First-principles data

Pb₂HgSTe₂ [I4/mmm] by SevenNet-0 (machine-learned potential) => bulk modulus 20 GPa
Bi₃SbS₃ [P2₁/m] by PET-OMAD-S (machine-learned potential) (remark: without LO-TO splitting) => highest-frequency Γ mode without LO–TO splitting 278 1/cm